DFT results

Formula  Symmetry  System  Theory  Remark  Result
Hf<sub>3</sub>GeO<sub>8</sub>  P-43m, cubic  aluminum dopant on a germanium site (Al<sub>Ge</sub>)  r²SCAN with HSE06 band edges  -  number of unpaired spins in charge state +1 0.00; number of unpaired spins in charge state 0 1; number of unpaired spins in charge state -1 0.00
CuHg<sub>2</sub>AlS<sub>4</sub>  I-4, tetragonal  missing aluminum atom (v<sub>Al</sub>)  r²SCAN with HSE06 band edges  -  number of unpaired spins in charge state +1 0.00; number of unpaired spins in charge state 0 1; number of unpaired spins in charge state -1 0.00; number of unpaired spins in charge state -2 1; number of unpaired spins in charge state -3 0.00
Sr<sub>4</sub>RhTaO<sub>8</sub>  Cmmm, orthorhombic  rhodium-on-tantalum antisite (Rh<sub>Ta</sub>)  r²SCAN with HSE06 band edges  further charges may be stable  number of unpaired spins in charge state 0 2; number of unpaired spins in charge state -1 1; number of unpaired spins in charge state -2 0.00; number of unpaired spins in charge state -3 1
Ca2BiO2(AsO4)  Cmc21  Ca vacancy  r²SCAN with HSE06 band edges  -  number of unpaired spins in charge state +2 2; number of unpaired spins in charge state +1 1; number of unpaired spins in charge state 0 0.00; number of unpaired spins in charge state -1 1; number of unpaired spins in charge state -2 0.00